[r2SCAN+rVV10] BiCl5Hg4S2 in P2_1: band gap pressure coefficient = -5.4 meV/GPa, calculated volumetric deformation potential of the energy gap = 0.13 eV, B = 23.9 GPa
[r2SCAN meta-GGA] Na2Mg5(PO4)4 in P-1: band gap pressure coefficient = 72.0 meV/GPa, calculated volumetric deformation potential of the energy gap = -6.05 eV, calculated volume deformation potential of the minimum direct band gap = -6.23 eV, B = 83.9 GPa
[r2SCAN meta-GGA] CaAuF4 in I4/mcm: band gap pressure coefficient = 2.5 meV/GPa, calculated volumetric deformation potential of the energy gap = -0.20 eV, calculated volume deformation potential of the minimum direct band gap = -0.26 eV, logarithmic volume derivative of the magnetic moment = 0.06, B = 80.8 GPa
[r2SCAN+U] NiP2TeO8 in P-1: band gap pressure coefficient = -78.5 meV/GPa, calculated volumetric deformation potential of the energy gap = 1.32 eV, calculated volume deformation potential of the minimum direct band gap = 1.35 eV, logarithmic volume derivative of the magnetic moment = 0.00, B = 16.8 GPa
[r2SCAN+rVV10] C13H18N2O in P2_1: band gap pressure coefficient = -105 meV/GPa, calculated volumetric deformation potential of the energy gap = 1.15 eV, calculated volume deformation potential of the minimum direct band gap = 1.15 eV, B = 10.9 GPa
[r2SCAN meta-GGA] K2Mg2O6Te in C2/m: band gap pressure coefficient = 71.8 meV/GPa, calculated volumetric deformation potential of the energy gap = -5.72 eV, calculated volume deformation potential of the minimum direct band gap = -5.81 eV, B = 79.6 GPa
[r2SCAN+U] o-MnO3Y: band gap pressure coefficient = -27.5 meV/GPa, calculated volumetric deformation potential of the energy gap = 4.68 eV, calculated volume deformation potential of the minimum direct band gap = 4.66 eV, logarithmic volume derivative of the magnetic moment = 0.16, B = 170 GPa
[r2SCAN meta-GGA] α-O6P2Zn: band gap pressure coefficient = 53.3 meV/GPa, calculated volumetric deformation potential of the energy gap = -4.46 eV, calculated volume deformation potential of the minimum direct band gap = -3.91 eV, B = 83.8 GPa